{"compound": "La-doped tetragonal (P42/nmc) HfO₂ with La on 6.25% of cation sites and compensating vacancies on 1.56% of O sites", "system": "in-plane lattice fixed to the polar phase's (111) plane at +2% biaxial strain, most stable orientation of this phase, one Hf₃₀La₂O₆₃ special quasirandom structure", "method": "r²SCAN+rVV10", "remark": "the tetragonal cell is distorted, and is tetragonal only on average", "effective coordination number of La": 7.6, "mean bond length of La [Å]": 2.444, "effective coordination number of Hf": 6.5, "mean bond length of Hf [Å]": 2.132, "effective coordination number of O": 3.3, "mean bond length of O [Å]": 2.143}